Simulation summary

Y2AlN3(013) (space group Pnma, #62) by r²SCAN -> ionisation energy 3.88 eV
KBiO3 (space group Pn-3, #201) by the study of doping limits (r²SCAN, against HSE06's band edges) -> CBM energy minus n-type Fermi-level pinning energy -1.35 eV, p-type Fermi-level pinning energy above the valence-band maximum 1.89 eV
Nd2HfBO2N3(031) (space group Pnma, #62) by r²SCAN -> surface energy 1.09 J/m2
RbInO2 (space group R-3m, #166) by the study of doping limits (r²SCAN, against HSE06's band edges) -> p-type Fermi-level pinning energy above the valence-band maximum 0.76 eV, CBM energy minus n-type Fermi-level pinning energy 0.20 eV